Q: What does r²SCAN+rVV10 give for YAl3Se6 (P2)?
A: The E_f is -1.3 eV per atom.

Q: What does r²SCAN+U give for the ScMoO3(0001) surface (R3c) (remark: may be polar)?
A: The γ_surf is 1.7 J/m^2.

Task: estimate the r²SCAN+rVV10 result for Be3Sb2P4 (P21/m).
Answer: D_calc 3.81 g/cm^3, decomposition energy ΔEd (compound minus competing phases) 61 meV atom⁻¹ and cohesive energy Ec 3.72 eV per atom

Q: What does r²SCAN+rVV10 give for the B8 MgTe(10-11) surface?
A: The γ_surf is 0.6 J/m^2.

Q: What does r2SCAN give for ZrAu2Al2 (F-43m)?
A: The E_f is -0.5 eV per atom.

Task: estimate the r²SCAN+rVV10 result for the (0001) surface of MgAl2Se4 (P-3m1).
Answer: γ_surf 0.1 J/m^2

Task: estimate the r2SCAN result for TaCo6Zn (Fm-3m).
Answer: E_f 0.1 eV per atom

Q: What does r²SCAN+U give for LaTiRuO6 (P312)?
A: The G is 54 GPa and the Young's modulus is 144 GPa.

Task: estimate the r2SCAN result for Y2MgO4 (P21/m).
Answer: average volume per atom 14 A^3/atom

Q: What does r2SCAN give for ordered Sc3Ge1.8Si0.2 (P63mc) (spin polarisation off)?
A: The D_calc is 4.51 g/cm^3, the cohesive energy Ec is 4.88 eV per atom and the Fermi-level density of states is 0.566 per eV per atom.

Q: What does r²SCAN0 give for SiO2 (I-43m)?
A: The E_f is -3.1 eV per atom.
Experimentally, SiO2 (low-temperature quartz, P3121) has a formation enthalpy of -911.5 kJ/mol, or -3.149 eV/atom (298 K).

Q: What does r2SCAN give for LaCoC (P4/mmm)?
A: The E_f is -0.2 eV per atom.